We ran AM05 on Fe₂AlS₂ [I4/mmm] and found that its formation energy is -0.23 eV/atom.
When Ag2Zn2AlGaSe6 [P1] is calculated with DFT (PBEsol), the volume is 23.6 Å³/atom.
We ran PET-MAD-S 1.6 (machine-learned potential) on Ag₂LaYS₄ [I-4m2] and found that its volume is 23.4 Å³/atom.
When B₅PBi₂Sb₂ [Imm2] is calculated with PET-OMAD-S (machine-learned potential), the lowest optical phonon at the zone centre (negative if imaginary) is 55.91 cm⁻¹.
When W₂TiSe₆ [P-6m2] is calculated with PBEsol+DMFT, the largest lasting moment of a d shell in the paramagnet is 0.000 μB, the largest instantaneous moment of a d shell is 1.490 μB and the mass enhancement of the quasiparticles is 1.068.
When L12 PtNi₃ (biaxial ε_∥ = +1%, (111) plane) is calculated with TM, the magnetic moment is 0.65 μB/atom. In the lab, unstrained PtNi3 (Cu3Au type (L1_2), ordered, Pm-3m) shows a saturation moment per atom of 0.38 μB (annealed, ordered; extrapolated to 0 K).
When Mg₈Ag₆AlSn [I4/mmm] is calculated with PET-OMAD-S (machine-learned potential) (remark: doubtful: it relaxed to a cell whose proportions differ from the given one's by over 8%), the volume is 18.5 Å³/atom.
We ran DFT (r2SCAN) on Ta3Ru4Cu [Pmmm] (+2% uniaxial strain along [001]) and found that its volume is 15.2 Å³/atom.
We ran hybrid DFT (HSE06) on SrV₂MoO₈ [C2/m] (biaxial ε_∥ = -0.75%, (010) plane) and found that its largest spin moment on one atom is 1.517 μB.
When Rb₂TeBr₂Cl₂I₂ [C2/m] is calculated with hybrid DFT (HSE06) (remark: doubtful), the electron effective mass is 0.64 m_e.
When MgZn₂O₃ [P3m1] (+1.2% uniaxial strain parallel to [11-20]) is calculated with r²SCAN+D3(BJ), the volume is 11.7 Å³/atom.
When AlIn₂Sb₃ [Imm2] (-2% uniaxial strain parallel to [100]) is calculated with DFT (r2SCAN), the volume is 26.3 Å³/atom.
We ran DFT (r2SCAN) on KPN₂ [Fd-3m] (remark: doubtful) and found that its hole mass (harmonic mean over directions) is 0.708 m_e.
We ran HSE06+D3(BJ) on C₂₂H₁₂N₂O₂S [P-1] (at a pressure of 1 GPa) (remark: doubtful: the cell isn't fully relaxed) and found that its electron effective mass is 4.36 m_e.
We ran DFT (PBEsol) on ordered SnS₀.₂Se₀.₆Te₀.₂ [I4mm] (at a pressure of 1 GPa) and found that its theoretical band gap is 0.00 eV.
We ran evGW@r²SCAN on KTlCl4 [I41/a] (+4.5% biaxial strain in the (100) plane, other dimensions held) and found that its theoretical smallest direct gap is 6.246 eV.
When RbAg₃I₆ [Cmmm] is calculated with hybrid DFT (HSE06), the density of states within about 0.2 eV of the Fermi level is 0.243 states/eV per atom.
We ran DFT (PBEsol) on paraelectric lithium metatantalate and found that its hole mass (harmonic mean over directions) is 1.699 m_e.
We ran HISS on Ca₂Ni₄AgBi₃ [P-4m2] and found that its density of states within about 0.2 eV of the Fermi level is 0.374 states/eV per atom.
We ran r²SCAN+D3(BJ) on La₂GeBr₂ [P-3m1] (lattice fixed to that of La₂SiBr₂) and found that its shear modulus (Hill average) is 15.12 GPa, its Young's modulus (Hill average) is 38.14 GPa, its elastic constant C11 is 69.67 GPa, its elastic constant C12 is 22.72 GPa and its elastic constant C13 is 14.87 GPa.
When LiHf2Cl6 [P-31m] (at 1 GPa) is calculated with BLYP, the density of states within about 0.2 eV of the Fermi level is 0.888 states/eV per atom.
When NiGeO3 [R-3] (R-3 order with 25% unlike pairs) is calculated with DFT (r2SCAN), the largest spin moment on one atom is 1.683 μB.
We ran r²SCAN+D3(BJ) on C20H16Br4FeS8Se8 [P-1] and found that its lattice constant a is 6.662 Å, its lattice constant b is 8.124 Å, its lattice constant c is 33.20 Å, its density is 2.819 g/cm³, its mean distance to the nearest neighbour is 1.460 Å and its shortest distance from Fe to its first shell of neighbours is 2.343 Å.
We ran hybrid DFT (HSE06) on LuCuO₂ [P6₃/mmc] and found that its theoretical smallest direct gap is 4.150 eV.